Simulation summary

r2SCAN predicts that V_O near the m-HfO2(001)/a-SiO2 interface (1.5 Å into the monoclinic HfO2 from interface 1) (remark: one site in one model; a metastable level in HSE06; the defect moves or rebonds away from this site; the same calculation in HSE06 missed its lab check) has a defect level (+2/+1) measured from the valence band edge of monoclinic HfO2 of 3.44 eV and a defect level (-1/-2) measured from the valence band edge of monoclinic HfO2 of 4.49 eV.